Simulation summary

With AM05, we obtain for Pd5Cu4 (space group I4/mmm) (+2% biaxial strain in the (100) plane) a DOS near E<sub>F</sub> (about ±0.2 eV) of 0.818 states/eV per atom. With mBEEF, we obtain for CuCo2Al3 (space group I4/mmm) a DOS near E<sub>F</sub> (about ±0.4 eV) of 0.467 states/eV per atom. With LDA, we obtain for FeZn<sub>3</sub>O<sub>4</sub> (space group Amm2) (up-up-down spin configuration) a net magnetization of 0.17 Bohr magnetons per atom. With PBEsol, we obtain for Fe<sub>6</sub>Co (space group R-3m) (P = 4.5 GPa) a lattice parameter along the a axis of 3.929 angstrom, a c-axis length of 16.85 angstrom, a crystal density of 8.714 g cm⁻³, a mean nearest-neighbor separation of 2.402 angstrom, a shortest bond length from Co to its first coordination sphere of 2.403 angstrom and a longest Co bond length in the first coordination shell of 2.405 angstrom.